Calculated properties

When a Zn atom (bonded to 5 O; to 4 O without the defect; 3.41 Å from the defect) at an O vacancy (charge +2; the missing O was bonded to 2 In and 2 Zn; nearest metals Zn at 2.2 Å, In at 2.3 Å, In at 2.4 Å, Zn at 2.5 Å and Zn at 3.4 Å) in amorphous InGaZnO₄ is calculated with LAK on r2SCAN geometries (remark: such values missed their lab check; a learned potential made the glass), the ⁶⁷Zn NQCC (C_Q) is -24.9 MHz.